Calculated properties

G0W0 from r²SCAN, before the exciton gives orthorhombic BeB$_{2}$O$_{4}$ in No. 33 a calculated band gap by G0W0, before the exciton of 11.59 eV.
G0W0 from r²SCAN, before the exciton gives Rb3LuNb2O8 in P-3m1 a calculated band gap by G0W0, before the exciton of 6.87 eV.
G0W0 from r²SCAN, before the exciton predicts that CsMgF3 in Pm-3m has a calculated band gap by G0W0, before the exciton of 11.44 eV.
G0W0 from r²SCAN, before the exciton gives cubic Cs$_{2}$Mg$_{2}$Be$_{3}$F$_{12}$ in No. 198 a calculated band gap by G0W0, before the exciton of 12.73 eV.
G0W0 from r²SCAN, before the exciton predicts that tetragonal MgB$_{2}$O$_{4}$ in No. 82 has a calculated band gap by G0W0, before the exciton of 10.20 eV.
G0W0 from r²SCAN, before the exciton predicts that monoclinic InAl$_{4}$N$_{5}$ in No. 4 has a calculated band gap by G0W0, before the exciton of 4.75 eV.
G0W0 from r²SCAN, before the exciton predicts that tetragonal ZnInGaS$_{4}$ in No. 82 has a calculated band gap by G0W0, before the exciton of 3.40 eV.
G0W0 from r²SCAN, before the exciton gives C12H8N4S2 in P21/c a calculated band gap by G0W0, before the exciton of 1.75 eV.
G0W0 from r²SCAN, before the exciton gives orthorhombic ThNI in No. 59 a calculated band gap by G0W0, before the exciton of 4.51 eV.
G0W0 from r²SCAN, before the exciton gives tetragonal Rb$_{3}$K(BF$_{4}$)$_{4}$ in No. 115 a calculated band gap by G0W0, before the exciton of 13.29 eV.
G0W0 from r²SCAN, before the exciton predicts that ilmenite-type NaNbO$_{3}$ has a calculated band gap by G0W0, before the exciton of 6.34 eV.
G0W0 from r²SCAN, before the exciton predicts that orthorhombic MgAlBO$_{4}$ in No. 62 has a calculated band gap by G0W0, before the exciton of 10.03 eV.
G0W0 from r²SCAN, before the exciton gives trigonal AlVO$_{4}$ in No. 152 a calculated band gap by G0W0, before the exciton of 6.49 eV.
G0W0 from r²SCAN, before the exciton gives orthorhombic SrHgSb$_{2}$O$_{7}$ in No. 74 a calculated band gap by G0W0, before the exciton of 3.23 eV.
G0W0 from r²SCAN, before the exciton gives orthorhombic LiGaO$_{2}$ in No. 33 a calculated band gap by G0W0, before the exciton of 6.26 eV.
G0W0 from r²SCAN, before the exciton predicts that Li2SiO3 in Cmc21 has a calculated band gap by G0W0, before the exciton of 8.98 eV.
G0W0 from r²SCAN, before the exciton predicts that ScNaGe2S6 in C2/c has a calculated band gap by G0W0, before the exciton of 3.02 eV.
G0W0 from r²SCAN, before the exciton predicts that tetragonal HgBeSe$_{2}$ in No. 122 has a calculated band gap by G0W0, before the exciton of 2.11 eV.
G0W0 from r²SCAN, before the exciton predicts that triclinic Ac$_{2}$NI$_{3}$ in No. 2 has a calculated band gap by G0W0, before the exciton of 4.38 eV.
G0W0 from r²SCAN, before the exciton gives orthorhombic LiScGeS$_{4}$ in No. 62 a calculated band gap by G0W0, before the exciton of 2.88 eV.
G0W0 from r²SCAN, before the exciton predicts that C14H6N6Se in P-1 has a calculated band gap by G0W0, before the exciton of 1.68 eV.
G0W0 from r²SCAN, before the exciton predicts that triclinic BaMoO$_{3}$F$_{2}$ in No. 2 has a calculated band gap by G0W0, before the exciton of 6.88 eV.
G0W0 from r²SCAN, before the exciton gives tetragonal Hf$_{9}$Zr$_{5}$Ge$_{2}$O$_{32}$ in No. 111 a calculated band gap by G0W0, before the exciton of 6.42 eV.
G0W0 from r²SCAN, before the exciton gives orthorhombic Be$_{2}$AlPN$_{4}$ in No. 62 a calculated band gap by G0W0, before the exciton of 7.47 eV.
G0W0 from r²SCAN, before the exciton predicts that orthorhombic MgZr$_{2}$O$_{5}$ in No. 63 has a calculated band gap by G0W0, before the exciton of 6.88 eV.
G0W0 from r²SCAN, before the exciton gives monoclinic Nb$_{2}$O$_{5}$ in No. 5 a calculated band gap by G0W0, before the exciton of 3.18 eV.
G0W0 from r²SCAN, before the exciton predicts that monoclinic LiBC$_{2}$O$_{6}$ in No. 5 has a calculated band gap by G0W0, before the exciton of 10.09 eV.
G0W0 from r²SCAN, before the exciton predicts that orthorhombic Zn$_{2}$NI in No. 62 has a calculated band gap by G0W0, before the exciton of 3.37 eV.
G0W0 from r²SCAN, before the exciton predicts that monoclinic NaScGeS$_{4}$ in No. 12 has a calculated band gap by G0W0, before the exciton of 3.55 eV.
G0W0 from r²SCAN, before the exciton gives stishovite (SiO$_{2}$) a calculated band gap by G0W0, before the exciton of 9.14 eV.
G0W0 from r²SCAN, before the exciton gives triclinic C$_{20}$H$_{18}$O$_{2}$N$_{4}$ in No. 2 a calculated band gap by G0W0, before the exciton of 2.06 eV.
G0W0 from r²SCAN, before the exciton gives γ-Li$_{3}$PO$_{4}$ a calculated band gap by G0W0, before the exciton of 9.78 eV.